DFT results

Compound	Symmetry	Case	Method	Remark	Result	observed
bismuth molybdenum oxide BiMoO4	No. 14	-	r²SCAN+rVV10	-	theoretical bandgap energy 0.00 eV	-
diiron trioxide (Fe2O3)	No. 148	transition: Curie	HSE06 fit to orders	-	mean-field T_C from exchange constants fitted to HSE06 energies of magnetic configurations 683 K; θ_CW (HSE06, fit to magnetic configurations) -618 K	Fe2O3 (hematite, R-3c): Curie-Weiss temperature -2940 K
Mn2CuBe7Al2	R-3m	-	DFT (PBEsol)	-	formation energy -0.19 eV atom⁻¹	-
BaTaAg	Cmmm	-	DFT (r2SCAN)	-	volume 30.5 A^3/atom	-
platinum tungsten oxide Pt2WO5	No. 12	-	DFT (r2SCAN)	-	volume 13.0 A^3/atom	-
molybdenum manganese carbide MoMnC	No. 14	-	DFT (PBEsol)	-	K_0 244 GPa	-
cadmium zinc tin antimonide CdZnSn2Sb4	No. 119	-	r²SCAN+rVV10	-	theoretical density 7.09 g/cm³; energy relative to competing phases 145 meV per atom; cohesive energy per atom 2.56 eV atom⁻¹; DOS at the Fermi level 0.53 per eV per atom	-
titanium manganese gallium silicide Ti6Mn9Ga2Si	No. 20	-	DFT (r2SCAN)	the magnetic order is undecided	total magnetic moment per atom 0.24 Bohr magnetons per atom	-
La5Si3O	I4/mcm	-	DFT (r2SCAN)	-	maximum magnetic moment on an individual atom 0.22 μB; μ_0M_s 0.05 T; absolute value of the spin polarization at E_F 47 %	-
chromium cobalt phosphide Cr2Co4P3	No. 62	-	r²SCAN+DMFT at 600 K with a fixed double counting, paramagnetic	-	DMFT bandgap E_g in the PM phase 0.0 eV; instantaneous local moment from dynamical mean-field theory 2.76 μB; long-time local moment from DMFT 2.07 μB	-
Th3Se2S	Immm	-	DFT (r2SCAN)	-	volume 25.3 A^3/atom	-
PuCmFe4	No. 166	-	DFT (r2SCAN)	-	maximum magnetic moment on an individual atom 7.23 μB; μ_0M_s 0.49 T; absolute value of the spin polarization at E_F 80 %; energetic preference for ferromagnetism over the lowest-lying alternative ordering -227 meV per magnetic atom	-
Si3BN5	No. 143	-	DFT (r2SCAN)	-	total magnetic moment per atom 0.00 Bohr magnetons per atom	-
lithium gallium disulfide (LiGaS2)	No. 122	(310) surface	DFT (r2SCAN)	-	surface energy per unit area 0.45 J/m²	-
indium niobium tungsten nitride InNbWN4	No. 156	-	DFT (r2SCAN)	-	theoretical density 8.53 g/cm³; energy relative to competing phases 99 meV per atom; cohesive energy per atom 5.67 eV atom⁻¹; DOS at the Fermi level 0.23 per eV per atom	-
PrH3	C2/m	-	DFT (r2SCAN)	-	volume 10.5 A^3/atom	-